Computed values

r2SCAN+rVV10 run on Pm-3m KMgF3(110) on Fd-3m MgAl2O4(110), fit 2 finished: ideal work of separation (W_sep) = 2.13 J m⁻², shortest film–substrate distance = 1.91 Å, interface dipole = -0.263 eV
r2SCAN+rVV10 run on rhombohedral PdCoO2(0001) on a trigonal Ti2O(10-10) substrate, fit 2 finished: ideal work of separation (W_sep) = 6.60 J m⁻², shortest film–substrate distance = 2.08 Å, contact potential = 4.13 eV
r2SCAN+rVV10 run on bcc Cr(110) on a cubic BeS(110) substrate (remark: this method failed a lab check: work of separation) finished: ideal work of separation (W_sep) = 1.74 J m⁻²
r2SCAN+rVV10 run on hexagonal Mg(0001) on a hexagonal AlN(0001)A substrate (remark: this method failed a lab check: work of separation) finished: ideal work of separation (W_sep) = 2.38 J m⁻²
r2SCAN+rVV10 run on rhombohedral Bi(01-12) on a tetragonal SnO2(110) substrate (remark: this method failed a lab check: work of separation) finished: ideal work of separation (W_sep) = 1.03 J m⁻²
r2SCAN+rVV10 run on Fm-3m InTe(100) on P63mc AlN(10-10) (remark: this method failed a lab check: work of separation) finished: ideal work of separation (W_sep) = 0.883 J m⁻²
r2SCAN+rVV10 run on cubic NaF(100) on a tetragonal Sr4As2O(001) substrate, fit 2 finished: ideal work of separation (W_sep) = 0.438 J m⁻², shortest film–substrate distance = 2.79 Å, interface dipole = -1.08 eV
r2SCAN+rVV10 run on rhombohedral ScAlCO(01-12) on a cubic RuSi(100) substrate finished: ideal work of separation (W_sep) = 1.65 J m⁻², shortest film–substrate distance = 1.77 Å, interface dipole = -1.16 eV
r2SCAN+rVV10 run on tetragonal Mo2N(001) on a monoclinic Ga2O3(100) substrate (remark: this method failed a lab check: work of separation) finished: ideal work of separation (W_sep) = 2.24 J m⁻²
r2SCAN+rVV10 run on trigonal MgBr2(0001) on an orthorhombic FeSe2(001) substrate finished: ideal work of separation (W_sep) = 0.217 J m⁻², shortest film–substrate distance = 3.49 Å, interface dipole = -0.182 eV
r2SCAN+rVV10 run on trigonal AlPO4(0001) on a rhombohedral MnTiO3(0001) substrate finished: ideal work of separation (W_sep) = 2.18 J m⁻², shortest film–substrate distance = 1.76 Å, interface dipole = 3.92 eV
r2SCAN+rVV10 run on cubic SrTiO3(110) on an ilmenite-type CaSnO3(10-14) substrate finished: ideal work of separation (W_sep) = 1.92 J m⁻², shortest film–substrate distance = 2.03 Å, interface dipole = -0.389 eV
r2SCAN+rVV10 run on inverse perovskite Ti3InN(100) on a B2 PrHg(100) substrate finished: ideal work of separation (W_sep) = 2.30 J m⁻², shortest film–substrate distance = 2.51 Å, contact potential = 0.603 eV
r2SCAN+rVV10 run on orthorhombic ScSi(010) on a cubic CaO(100) substrate (remark: this method failed a lab check: work of separation) finished: ideal work of separation (W_sep) = 0.657 J m⁻²
r2SCAN+rVV10 run on CaF2(110) (fluorite type)/Zr(0001) interface (remark: this method failed a lab check: a work of adhesion's change between two substrates) finished: separation work = 0.970 J m⁻², W_ad (capped at 2γ_metal) = 0.975 J m⁻², Young contact angle θ_Y = 120 deg
r2SCAN+rVV10 run on B1 NdS(100) on a face-centered cubic Al(100) substrate finished: ideal work of separation (W_sep) = 1.56 J m⁻², shortest film–substrate distance = 3.32 Å, contact potential = -1.74 eV
r2SCAN+rVV10 run on cubic ScSb(100) on a cubic SrS(100) substrate (remark: this method failed a lab check: work of separation) finished: ideal work of separation (W_sep) = 1.08 J m⁻²
r2SCAN+rVV10 run on P-3m1 TiS2(0001) on C2/m MnPS3(001) finished: ideal work of separation (W_sep) = 0.315 J m⁻², shortest film–substrate distance = 3.63 Å, interface dipole = 0.248 eV
r2SCAN+rVV10 run on cubic YZn(100) on a tetragonal Cu2CdSnS4(001) substrate (remark: this method failed a lab check: work of separation) finished: ideal work of separation (W_sep) = 3.44 J m⁻²
r2SCAN+rVV10 run on B2 SmRh(110) on a B3 AlSb(110) substrate (remark: this method failed a lab check: work of separation) finished: ideal work of separation (W_sep) = 2.08 J m⁻²
r2SCAN+rVV10 run on rutile-type RuO2(100) on a D03 LaMg3(110) substrate finished: ideal work of separation (W_sep) = 4.54 J m⁻², shortest film–substrate distance = 1.93 Å, contact potential = 2.22 eV
r2SCAN+rVV10 run on Im-3m Mo(110) on P-6m2 WC(10-10), fit 3 finished: ideal work of separation (W_sep) = 5.87 J m⁻², shortest film–substrate distance = 1.99 Å, contact potential = -0.725 eV
r2SCAN+rVV10 run on cubic SrF2(111) on a zircon-type CaCrO4(100) substrate finished: ideal work of separation (W_sep) = 0.644 J m⁻², shortest film–substrate distance = 2.23 Å, interface dipole = -0.419 eV
r2SCAN+rVV10 run on cubic FeNi3(100) on an orthorhombic InI(010) substrate (remark: this method failed a lab check: work of separation) finished: ideal work of separation (W_sep) = 1.42 J m⁻²